Simulation summary

Formula & Method & Remark & log10 of the reaction efficiency k/k$_{coll}$ at 100 °C in the high-pressure limit & log10 of the reaction efficiency k/k$_{coll}$ at 200 °C in the high-pressure limit & log10 of the reaction efficiency k/k$_{coll}$ at 300 °C in the high-pressure limit & log10 of the reaction efficiency k/k$_{coll}$ at 400 °C in the high-pressure limit \\
\hline
addition channel of the gas-phase OsO$_4$ + NH$_3$ reaction leading to OsO$_3$(NH$_2$)(OH) & transition-state theory with Eckart tunneling on ωB97M-V//ωB97X-D3(BJ) & not checked against measurements; may be far slower at low pressure & -21.6 & -17.9 & -15.5 & -13.7 \\